DFT results

PBE predicts that B6AlInP4As4 [P1] has a calculated energy band gap of 0.00 eV. PBEsol predicts that Ga3Al2P3As2 [Cm] (remark: doubtful: it includes the strain energy of another functional's geometry) has a ΔE_f of -0.41 eV atom⁻¹. PBE predicts that the (100) surface of Mg3Zn2O5 [C2/m] (12.9 Å film) has a calculated energy band gap of 0.00 eV. PET-OMAD-S (machine-learned potential) predicts that SnSi2Ge3 [I-4m2] has an elastic constant C44 of 36.90 GPa. SCAN gives GeSiO4 [C2] a calculated min. direct gap of 5.020 eV. r2SCAN gives the point defect Al_{Zn} in copper zinc silicon selenide [I-4] (1 in 4) a lattice parameter along the a axis of 5.585 Å, a lattice constant c of 10.96 Å, an average distance from the dopant site to its 4 nearest neighbors of 2.423 Å and a relative variation of the volume per atom of 1.093 %. PBEsol gives the (110) surface of tetragonal lanthanum vanadate (10.5 Å film) an electron affinity of 4.31 eV. PBE gives the (11-20) surface of HfZrCN [P3m1] (9.6 Å film) a work function of 3.55 eV. PBEsol predicts that the (100) surface of LaCuCoGe2 [I-4m2] (8.3 Å film) has a net spin moment of 0.05 μB/atom. LDA predicts that Al2In2P2AsSb [Pmm2] has a polycrystalline longitudinal sound velocity of 5.013 km s⁻¹, a polycrystalline transverse sound velocity of 2.766 km s⁻¹ and a θ_D^el of 314.4 K. RPBE predicts that the (100) surface of Mo2CoS4 [C2/m] (11.3 Å film) (remark: doubtful: it includes the strain energy of another functional's geometry) has a surface energy per unit area of 2.17 J/m2. r2SCAN predicts that a sheet of GeCr2SiTe6 [R3] (2 layers) has a net spin moment of 0.60 μB/atom. PBEsol predicts that ZrTiO4 [I41/a] has a frequency of the highest optical mode at Γ in the computed cell of 761.7 cm-1. PBE gives the neutral point defect V_{Cu} (site 1 of 3) in AuCuSn2 [R3] (24-atom cell) a density of states within about 0.4 eV of the Fermi energy of 0.381 states/eV per atom. PBE predicts that the neutral point defect Na_{i} in antifluorite sodium telluride (24-atom cell, Te-rich) (remark: doubtful: it includes the strain energy of another functional's geometry) has a defect formation energy of 2.49 eV. PBEsol predicts that the (100) surface of CoNiCu [C2/m] (18.3 Å film) has a work function of 5.27 eV.